{"formula": "tetragonal Rb₅RhTeO₂", "sg": "P4/mmm, no. 123", "case": "same cell size and shape as Rb₅RhSeO₂", "xc": "HSE", "net spin moment [Bohr magnetons per atom]": 0.22}
{"formula": "orthorhombic RuW₃Ni₂Ag₂Al₈", "sg": "Fmmm, no. 69", "case": "same cell size and shape as RuW₃Ni₂Cu₂Al₈", "xc": "MACE-MPA-0 (machine-learned potential)", "bulk elastic modulus [GPa]": 221}
{"formula": "monoclinic Sr₂Ge₃Se₈", "sg": "C2/m, no. 12", "case": "P = 2 GPa", "xc": "GGA-PBEsol", "electronic DOS in a window of about ±0.4 eV centered on the Fermi energy [states/eV per atom]": 0.322}
{"formula": "alpha-calcium difluoride", "case": "biaxially strained by -1.5% in the (110) plane", "xc": "DFT-LDA", "hole effective mass mh* harmonically averaged over directions [m_e]": 1.758, "energy difference ΔE with respect to the unstrained lattice [meV/atom]": 3.224, "average in-plane stress (σxx + σyy)/2 (tensile > 0) [GPa]": -2.672}
{"formula": "orthorhombic VFeCoNi", "sg": "Pmmm, no. 47", "xc": "GGA-PBEsol", "remark": "doubtful", "lowest optical-branch frequency at the BZ center (negative for an imaginary mode) [cm-1]": 194.8}
{"formula": "tetragonal Ca₂FeMoO₆", "sg": "P4/mmm, no. 123", "case": "same cell size and shape as Sr₂FeMoO₆", "xc": "GGA-PBEsol", "computed electronic band gap [eV]": 0.00}
{"formula": "Hf3VC3N", "sg": "Cm", "case": "on the lattice of Ti3VC3N", "xc": "r²SCAN", "computed electronic band gap [eV]": 0.00}
{"formula": "rhombohedral Zn₃In₂Se₆", "sg": "R3, no. 146", "case": "under uniaxial strain of +2.25% in the [11-20] direction, other dimensions fixed", "xc": "GGA-PBEsol", "computed electronic band gap [eV]": 0.79}
{"formula": "tetragonal ordered Cs₁.₅Rb₀.₅Se", "sg": "P-4m2, no. 115", "xc": "optB88-vdW", "hole effective mass mh* harmonically averaged over directions [m_e]": 1.976}
{"formula": "orthorhombic Ti₅TaRu₆", "sg": "Cmmm, no. 65", "case": "biaxially strained by -2% in the (100) plane", "xc": "GGA-PBEsol", "average volume per atom [Å³ per atom]": 14.0}
{"formula": "monoclinic Ge₂H₆Zn", "sg": "P2₁/c, no. 14", "xc": "r2SCAN+D3(BJ)", "⟨d⟩ from the Ge site to its 3 NNs [Å]": 1.540}
{"formula": "Ir5CuAl4", "sg": "P4/mmm", "xc": "r²SCAN", "computed electronic band gap [eV]": 0.00}
{"formula": "BaAlBO3F2", "sg": "P63/m", "case": "at 8 GPa", "xc": "LMBJ", "remark": "doubtful", "hole effective mass mh* harmonically averaged over directions [m_e]": 4.648}
{"formula": "MgGa2S4", "sg": "R3m", "xc": "MS1", "heat of formation [eV/atom]": -0.84}
{"formula": "rhombohedral Ti₄C₃Bi", "sg": "R-3m, no. 166", "xc": "AM05", "electronic DOS in a window of about ±0.2 eV centered on the Fermi energy [states/eV per atom]": 0.704}
{"formula": "C6H4N2O", "sg": "P21/c", "xc": "mTASK", "remark": "doubtful", "hole effective mass mh* harmonically averaged over directions [m_e]": 4.306}
{"formula": "tetragonal Ti₄CuNi", "sg": "P4/mmm, no. 123", "xc": "rVV10", "electronic DOS in a window of about ±0.2 eV centered on the Fermi energy [states/eV per atom]": 0.648}
{"formula": "orthorhombic MnFe₂", "sg": "Cmcm, no. 63", "xc": "GGA-PBEsol", "lowest optical-branch frequency at the BZ center (negative for an imaginary mode) [cm-1]": 170.4}
{"formula": "Ag3BiO4", "sg": "Amm2", "xc": "MACE-MPA-0 (machine-learned potential)", "highest zone-center phonon frequency of the computed cell [cm-1]": 422.5, "relative energy vs. I-42m ordering [meV/atom]": 38.09}
{"formula": "In4S2Se3Te", "sg": "Pm", "xc": "HSE06+D3(BJ)", "strong-absorption onset (α = 10 μm⁻¹) [eV]": 2.454, "power reflection coefficient at 589 nm [%]": 28.20, "index of refraction at 589 nm": 3.244, "k (589 nm)": 0.251, "index of refraction at 193 nm": 1.967, "k (193 nm)": 2.015}
{"formula": "tetragonal Na₅CuN₂", "sg": "I4/mmm, no. 139", "case": "[001] axis strained uniaxially by +0.5%", "xc": "mBEEF", "average volume per atom [Å³ per atom]": 22.6}
{"formula": "orthorhombic ZrSc₂Pt₃Hg₃", "sg": "Amm2, no. 38", "case": "same cell size and shape as ZrSc₂Pt₃Zn₃", "xc": "HSE12", "electronic DOS in a window of about ±0.2 eV centered on the Fermi energy [states/eV per atom]": 0.512}
{"formula": "trigonal Na₂BeGeP₂", "sg": "P3m1, no. 156", "case": "same cell size and shape as Na₂BeGeAs₂", "xc": "DFT-LDA", "strong-absorption onset (α = 10 μm⁻¹) [eV]": 1.730, "power reflection coefficient at 589 nm [%]": 41.84, "index of refraction at 589 nm": 4.349, "k (589 nm)": 1.139, "index of refraction at 193 nm": 1.273, "k (193 nm)": 2.336}
{"formula": "Al3BP4", "sg": "R3m", "xc": "GFN1-xTB (tight binding)", "average volume per atom [Å³ per atom]": 19.2}